Calculated properties

We ran GGA-PBEsol on Mo on the Ta site in TaC (P6_3/mmc) (1 of 18 replaced) and found that its N(E) within ~0.4 eV of EF is 0.440 states/eV per atom.
We ran HSE06 hybrid DFT on BaBePH (P3m1) and found that its elastic stiffness constant C44 is 53.79 GPa, its Poisson's ratio (Voigt–Reuss–Hill average) is 0.198, its longitudinal sound speed in the polycrystalline material is 5.374 km/s, its polycrystalline transverse sound velocity is 3.296 km/s and its Debye temperature from elastic constants is 420.1 K.
We ran TASK on CdInSbSe (R3m) and found that its hole effective mass (harmonic mean over directions) is 0.134 mₑ.
When a neutral missing Sb atom in Y2SbTe (R-3m) (calculated in a cell of 28 atoms) is calculated with r2SCAN meta-GGA, the average outward movement of the atoms coordinating the defect site is -0.006 angstrom and the displacement d_max of the most displaced host atom is 0.033 angstrom.
When Pd4CuNiIn6 (I4/mmm) is calculated with r2SCAN meta-GGA, the atomic volume is 16.9 Å3/atom.
When a slab model of the (110) surface of RhPtPd2Ga2 (≈7-Å-thick layer with the outermost Ga substituted by Al, indices in the ordered crystal's lattice basis) is calculated with GGA-PBEsol, the N(E) within ~0.2 eV of EF is 0.572 states/eV per atom.
We ran PBEsol+DMFT on ordered Hf0.5Ti0.5WO4 (Imm2) and found that its largest lasting magnetic moment of any d shell in the paramagnetic regime is 0.136 μB and its max. d-shell μ_inst is 1.230 μB.
We ran HISS on the (110) face of Mg3MoN4 (C2/m) (11.2 Å slab) (remark: doubtful: it includes the strain energy of another functional's geometry) and found that its surface formation energy is 1.88 J m⁻².
We ran HSE03 on the (010) face of Sc2Se3 (P2_1/m) (3.8 Å slab) and found that its E_vac − E_VBM is 6.54 eV.
When In on the Sn site in chalcopyrite CdSnAs2 (I-42d) (1 of 8 replaced) is calculated with GGA-PBEsol (remark: doubtful), the net magnetic moment of the simulation cell (spin only) is 0.347 μB and the maximum spin magnetic moment on a single atom is 0.029 μB.
When LiTl (Pm-3m) is calculated with GGA-PBEsol, the N(E) within ~0.2 eV of EF is 0.335 states/eV per atom and the mean Fermi velocity ⟨vF⟩ is 13.18 10⁵ m/s.
We ran MACE-MPA-0 (machine-learned potential) on Al2GeTe (I-42d) and found that its atomic volume is 27.1 Å3/atom.